Ca2Cu2Sn3 in Cmcm, 119Sn Mössbauer spectrum / r2SCAN / mean isomer shift against CaSnO3 or SnO2: 1.92 mm/s
TcO3Cl in P2_1/c / r2SCAN+rVV10 / formation energy: -1.27 eV/atom
La6Ru2PtCl3 in C2/m / r2SCAN+rVV10 / absorption of a small sphere in water (400 to 700 nm): 13 μm²/μm³ / absorption of a small sphere in water (700 to 1350 nm): 7.6 μm²/μm³
Na5CuO4 in P4/nmm / r2SCAN / mean Bader basin volume (Na): 8.1 Å³ / mean Bader basin volume (Cu): 11.5 Å³ / mean Bader basin volume (O): 17.1 Å³
La4PTe3 in Cmmm / r2SCAN+rVV10 / volume: 32.2 Å³/atom
K2NaPuF8 in I4/mmm / r2SCAN+U / magnetisation: 0.19 T
KLi2Au2As2 in R-3m / r2SCAN / states at Fermi level with spin-orbit coupling: 0.14 per eV per atom
Ti3InB in Pm-3m / r2SCAN / mean Bader charge (Ti): 1.27 e / mean Bader charge (In): -1.45 e / mean Bader charge (B): -2.36 e
BaCu2SiSe3S in P1 / r2SCAN+rVV10 shifted to the HSE06 gap / calculated onset above band gap: 0.80 eV / onset of direct absorption at 10 per μm: 3.19 eV / direct absorption at 589 nm: 0.00 per μm / efficiency of an ideal solar cell 0.5 μm thick by direct absorption: 7.4 %
Ba2PrSbO6 in R-3 / HSE06 (remark: 4f levels left out) / calculated band gap: 5.71 eV
Ru2HfSi in Cmcm / r2SCAN / resistivity times mean free path along worst axis: 19.2 ×10⁻¹⁶ Ω m²
Mg5Ni6Ge in Immm / r2SCAN / interband ε2 (0.5 eV): 62 / interband ε2 (0.75 eV): 26 / interband ε2 (1 eV): 20 / interband ε2 (1.25 eV): 17 / interband ε2 (1.5 eV): 14 / interband ε2 (2 eV): 11